Simulation summary

monolayer ZrSe2 on Ta2Se by r2SCAN+rVV10 => energy per unit area to separate the interface into unrelaxed slabs 0.417 J/m2, equilibrium interlayer distance d_eq 3.08 Å, contact work function 3.79 eV, change in vacuum level upon adsorption of the 2D material 1.33 eV